| Formula | Symmetry | Method | Remark | Formation energy from the elements [eV atom⁻¹] |
|---|---|---|---|---|
| half-Heusler TaIrSn | - | PBEsol | - | -0.51 |
| monoclinic TiRhZn | No. 15 | r2SCAN | - | -0.60 |
| Ag2ScBSe4 | I-4 | PBEsol | - | -0.48 |
| monoclinic VTiSiGe₃ | No. 5 | LDA | doubtful: it includes the strain energy of another functional's geometry | -0.41 |
| orthorhombic NaYSeTe | No. 24 | SCAN+rVV10 | doubtful: it includes the strain energy of another functional's geometry | -1.45 |
| tetragonal YIn₄P₅ | No. 119 | optB86b-vdW | doubtful: it includes the strain energy of another functional's geometry | -0.34 |
| trigonal LaZrCo₂Si₂ | No. 164 | RPA@r²SCAN | - | -0.62 |
| hexagonal MgZrAg | No. 194 | HSE06 | - | -0.04 |